According to DFT (r2SCAN), MgCo3P2 (C2/m) has an interband ε2 (3 eV) of 13 and an interband ε2 (5 eV) of 7.0.

According to DFT (r2SCAN), tetragonal ScIr$_{5}$P (P4/mmm, no. 123) has an interband ε2 (3 eV) of 24 and an interband ε2 (5 eV) of 12.

At the DFT (r2SCAN) level, Li3Pb (Fm-3m) shows an interband ε2 (0.5 eV) of 24, an interband ε2 (0.75 eV) of 15, an interband ε2 (1 eV) of 6.5, an interband ε2 (1.25 eV) of 2.7, an interband ε2 (1.5 eV) of 1.5 and an interband ε2 (2 eV) of 0.75.

According to DFT (r2SCAN), rhombohedral SrRh$_{2}$Cu (R3m, no. 160) has an interband ε2 (3 eV) of 11 and an interband ε2 (5 eV) of 4.8.

According to DFT (r2SCAN), orthorhombic NiPd$_{2}$Te$_{2}$ (Ibam, no. 72) has an interband ε2 (3 eV) of 8.7 and an interband ε2 (5 eV) of 6.7.

According to DFT (r2SCAN), ZrNiAu (I4mm) has an interband ε2 (3 eV) of 24 and an interband ε2 (5 eV) of 8.7.

At the DFT (r2SCAN) level, orthorhombic Mg$_{5}$Sn$_{2}$Si$_{2}$ (Cmce, no. 64) shows an interband ε2 (3 eV) of 21 and an interband ε2 (5 eV) of 4.3.

According to DFT (r2SCAN), hexagonal UNiGa (P-62m, no. 189) has an interband ε2 (3 eV) of 17 and an interband ε2 (5 eV) of 10.

According to r²SCAN+rVV10, tetragonal AuGa$_{2}$Te$_{4}$ (P-42m, no. 111) has an interband ε2 (3 eV) of 7.9 and an interband ε2 (5 eV) of 9.0.

According to DFT (r2SCAN), hexagonal Zr$_{5}$Nb (P-62m, no. 189) has an interband ε2 (0.5 eV) of 74, an interband ε2 (0.75 eV) of 51, an interband ε2 (1 eV) of 46, an interband ε2 (1.25 eV) of 50, an interband ε2 (1.5 eV) of 38 and an interband ε2 (2 eV) of 30.

According to DFT (r2SCAN), Sc3CoPd (Fmmm) has an interband ε2 (3 eV) of 14 and an interband ε2 (5 eV) of 7.8.

At the DFT (r2SCAN) level, Hf6RuGa2 (P-62m) shows an interband ε2 (0.5 eV) of 73, an interband ε2 (0.75 eV) of 48, an interband ε2 (1 eV) of 30, an interband ε2 (1.25 eV) of 26, an interband ε2 (1.5 eV) of 20 and an interband ε2 (2 eV) of 16.

According to DFT (r2SCAN), tetragonal La$_{2}$Cu$_{4}$ZnGe$_{3}$ (P-4m2, no. 115) has an interband ε2 (3 eV) of 12 and an interband ε2 (5 eV) of 8.3.

At the DFT (r2SCAN) level, tetragonal Nb$_{5}$W$_{2}$ (I4/mmm, no. 139) shows an interband ε2 (3 eV) of 19 and an interband ε2 (5 eV) of 25.

According to DFT (r2SCAN), hexagonal Y$_{3}$IrPtIn$_{3}$ (P-6, no. 174) has an interband ε2 (3 eV) of 12 and an interband ε2 (5 eV) of 6.7.

At the DFT (r2SCAN) level, tetragonal TaPd$_{14}$Cu (P4/mmm, no. 123) shows an interband ε2 (3 eV) of 14 and an interband ε2 (5 eV) of 5.9.

According to DFT (r2SCAN), tetragonal Ni$_{2}$CuGa$_{2}$ (P4/mbm, no. 127) has an interband ε2 (0.5 eV) of 33, an interband ε2 (0.75 eV) of 26, an interband ε2 (1 eV) of 23, an interband ε2 (1.25 eV) of 15, an interband ε2 (1.5 eV) of 15 and an interband ε2 (2 eV) of 16.

At the DFT (r2SCAN) level, tetragonal Mg$_{2}$ZrSn (P4/mmm, no. 123) shows an interband ε2 (0.5 eV) of 36, an interband ε2 (0.75 eV) of 20, an interband ε2 (1 eV) of 19, an interband ε2 (1.25 eV) of 20, an interband ε2 (1.5 eV) of 18 and an interband ε2 (2 eV) of 15.

At the DFT (r2SCAN) level, La2Pt3AgGa4 (P-4m2) shows an interband ε2 (0.5 eV) of 97, an interband ε2 (0.75 eV) of 58, an interband ε2 (1 eV) of 39, an interband ε2 (1.25 eV) of 29, an interband ε2 (1.5 eV) of 20 and an interband ε2 (2 eV) of 12.

At the DFT (r2SCAN) level, tetragonal GdCu$_{2}$Si$_{2}$ (I4/mmm, no. 139) shows an interband ε2 (0.5 eV) of 19, an interband ε2 (0.75 eV) of 20, an interband ε2 (1 eV) of 18, an interband ε2 (1.25 eV) of 21, an interband ε2 (1.5 eV) of 20 and an interband ε2 (2 eV) of 17.

At the DFT (r2SCAN) level, orthorhombic Cr$_{2}$FeB$_{2}$ (Immm, no. 71) shows an interband ε2 (3 eV) of 20 and an interband ε2 (5 eV) of 10.

At the DFT (r2SCAN) level, monoclinic Zr$_{2}$TaC$_{2}$ (C2/c, no. 15) shows an interband ε2 (0.5 eV) of 43, an interband ε2 (0.75 eV) of 32, an interband ε2 (1 eV) of 23, an interband ε2 (1.25 eV) of 19, an interband ε2 (1.5 eV) of 17 and an interband ε2 (2 eV) of 15.

At the DFT (r2SCAN) level, trigonal Mg$_{6}$Ag$_{10}$In (P-31m, no. 162) shows an interband ε2 (3 eV) of 4.4 and an interband ε2 (5 eV) of 2.6.

According to DFT (r2SCAN), tetragonal Ti$_{4}$PdIn (P4/mmm, no. 123) has an interband ε2 (0.5 eV) of 36, an interband ε2 (0.75 eV) of 31, an interband ε2 (1 eV) of 36, an interband ε2 (1.25 eV) of 32, an interband ε2 (1.5 eV) of 31 and an interband ε2 (2 eV) of 28.